Calculated properties

When niobium molybdenum nitride (NbMoN) (P4/nmm) ((001) biaxial strain, ε = +1%) is calculated with MACE-MPA-0 (machine-learned potential), the lowest optical phonon at the zone centre (negative if imaginary) is 90.86 cm⁻¹.
We ran HISS on CsAcTeSe (R3m) and found that its computed smallest direct gap is 3.299 eV.
We ran MS-B86bl on D019 Fe₃Ga ((101̄0) biaxial strain, ε = -0.8%) and found that its density of states within about 0.2 eV of the Fermi level is 0.558 states/eV per atom, its spin polarisation near the Fermi level is -46.49 %, its largest spin moment on one atom is 2.358 μB, its energy relative to the unstrained cell is 1.608 meV/atom and its mean in-plane stress, positive in tension is -2.118 GPa. Experiment gives unstrained Fe3Ga (Fm-3m) an ordered moment of 1.5 μB (for Fe, 298 K, site A).
When the Zr-Ta-Ag-Au compound Zr₄Ta₄AgAu₃ (I4mm) is calculated with DFT-r2SCAN, the volume is 19.2 Å³/atom.
We ran DFT-r2SCAN on the Sr-Mg-Zn compound Sr₂MgZn (P4/mmm) ([100]–[001] shear strain: +2.25%) and found that its density of states within about 0.2 eV of the Fermi level is 0.753 states/eV per atom, its mean Fermi velocity is 4.511 10⁵ m/s, its energy relative to the unstrained cell is 1.221 meV/atom and its shear stress is 0.518 GPa.
We ran DFT (LDA) on Sc₂PSe (P4/mmm) and found that its density of states within about 0.2 eV of the Fermi level is 0.362 states/eV per atom, its mean Fermi velocity is 6.681 10⁵ m/s, its shear modulus (Hill average) is 68.28 GPa, its Young's modulus (Hill average) is 168.8 GPa, its elastic constant C11 is 191.0 GPa and its elastic constant C12 is 98.05 GPa.
When rock-salt InP (Fm-3m) (-0.5% biaxial strain in the (110) plane) is calculated with DFT-r2SCAN, the density of states within about 0.2 eV of the Fermi level is 0.500 states/eV per atom, the mean Fermi velocity is 7.065 10⁵ m/s, the energy relative to the unstrained cell is 0.530 meV/atom and the mean in-plane stress, positive in tension is -0.811 GPa.
When the Ag-Zr-Zn compound AgZrZn₂ (P4/mmm) is calculated with DFT-HSE06, the lowest optical phonon at the zone centre (negative if imaginary) is 105.7 cm⁻¹.
We ran DFT (LDA) on barium lead copper oxide (BaPbCu₄O₆) (C2/m) (remark: doubtful: it includes the strain energy of another functional's geometry) and found that its formation energy is -1.20 eV/atom.
When the Ba-Pd-Al compound BaPd₂Al (P6₃/mmc) is calculated with mBEEF, the volume is 23.9 Å³/atom.
We ran DFT-PBEsol on the Ag-Zn-Ga compound AgZnGa₆ (P4/mmm) and found that its density of states within about 0.2 eV of the Fermi level is 0.332 states/eV per atom.
When hexagonal Al₄SiC₄ ((0001) biaxial strain, ε = -0.75%) is calculated with DFT-HSE06, the strain normal to the (0001) plane is 0.208 %.
We ran DFT-r2SCAN on Fr₂AsOCl₄F (I4mm) (remark: doubtful: two programs disagree under PBEsol) and found that its lattice constant a is 7.022 Å and its mean distance from F to its nearest neighbour is 1.811 Å.
When Sn2Si3C4Ge (R3m) is calculated with HSEsol, the computed band gap is 0.00 eV.
We ran HSE06+D3(BJ) on Hf₄S₅Te₃ (Pm) (+1.6% [100] uniaxial strain) and found that its energy relative to the unstrained cell is 2.101 meV/atom and its uniaxial stress, positive in tension is 1.774 GPa.
We ran DFT-PBEsol on yttrium silver phosphide (YAg₃P) (P4mm) and found that its volume is 18.9 Å³/atom.
When Li₃Au₃H₄F₂ (Cm) is calculated with DFT-PBEsol (remark: doubtful), the static dielectric constant is 16.4.
When Sn₂Ge₂STe₃ (R3m) ((0001) biaxial strain, ε = -1.5%) is calculated with DFT-r2SCAN, the lattice constant a is 4.169 Å, the lattice constant c is 45.38 Å, the density is 5.816 g/cm³, the mean distance to the nearest neighbour is 2.826 Å, the shortest distance from Sn to its first shell of neighbours is 2.716 Å and the longest distance from Sn to its first shell of neighbours is 3.481 Å.
When Sc₄SbGaN₂ (P6̄m2) is calculated with PET-OMat-S (machine-learned potential), the elastic constant C44 is 65.59 GPa, the Poisson's ratio (Hill average) is 0.244, the longitudinal speed of sound in a polycrystal is 6.222 km/s, the transverse speed of sound in a polycrystal is 3.621 km/s and the elastic Debye temperature is 469.6 K.
When magnesium cadmium zinc sulfide (MgCd₃Zn₃S₇) (R3m) is calculated with PET-OMat-S (machine-learned potential), the formation energy is -0.80 eV/atom.
We ran DFT-r2SCAN on silver gold zinc chloride (AgAuZnCl₄) (I4̄) and found that its hole mass (harmonic mean over directions) is 1.489 m_e and its highest zone-centre vibration of the computed cell is 281.9 cm⁻¹.
We ran SCAN on CaFI (P4/nmm) and found that its computed smallest direct gap is 4.832 eV.
When beta-MoGe₂ (-3.6% [100] uniaxial strain) is calculated with DFT-r2SCAN (remark: without LO-TO splitting), the highest zone-center phonon is 264 cm-1.
We ran DFT-PBEsol on calcium magnesium bismuth arsenide (CaMg₂BiAs) (P3m1) (remark: doubtful) and found that its mean electronic relative permittivity is 11.71 and its long-wavelength refractive index (mean over directions) is 3.421.
When gold thallium bromide (AuTlBr₄) (C2/m) is calculated with rVV10, the shear modulus (Hill average) is 5.19 GPa, the Young's modulus (Hill average) is 14.19 GPa and the Poisson's ratio (Hill average) is 0.366.
When rubidium thallium tantalum oxide (RbTl₂TaO₄) (Cm) is calculated with DFT-r2SCAN, the electron effective mass is 0.79 m_e.
When YCO3F (P-62m) is calculated with DFT (LDA), the hole mass (harmonic mean over directions) is 1.878 m_e.
When gallium aluminum phosphide (GaAl₄P₅) (I4̄) is calculated with PET-MAD-S 1.6 (machine-learned potential), the lowest optical phonon at the zone centre (negative if imaginary) is 138.4 cm⁻¹, the mean lattice thermal conductivity at 300 K is 39.81 W/(m K), the lattice thermal conductivity across the c axis at 300 K is 40.28 W/(m K), the lattice thermal conductivity along the c axis at 300 K is 38.87 W/(m K) and the mean lattice thermal conductivity at 300 K with a single isotope of each element is 40.68 W/(m K).
We ran r²SCAN+SOC on tantalum tungsten nitride (Ta₄WN₅) (P6̄m2) and found that its density of states within about 0.2 eV of the Fermi level is 0.218 states/eV per atom.
We ran DFT-r2SCAN on wurtzite GaN (P6₃mc) (uniaxial [112̄0] strain of +2.4%, laterally clamped) and found that its mean distance to the nearest neighbour is 1.962 Å, its shortest distance from Ga to its first shell of neighbours is 1.962 Å and its longest distance from Ga to its first shell of neighbours is 1.970 Å.
When SnHg₃Se₂Te₂ (Fmm2) is calculated with DFT (LDA) (remark: doubtful: it includes the strain energy of another functional's geometry), the formation energy is -0.16 eV/atom.
When cesium lithium cadmium selenide (CsLiCdSe₂) (I4̄m2) is calculated with DFT-PBEsol, the volume is 27.4 Å³/atom.